Simulation summary

- monoclinic ZrCu₇Al₅ (#8), V_Al[0] center (next to 4 Al, 6 Cu and 2 Zr), simulation box of 26 atoms: HSE near-Fermi-level density of states (DOS, window half-width ≈ 0.4 eV) 0.320 states/eV per atom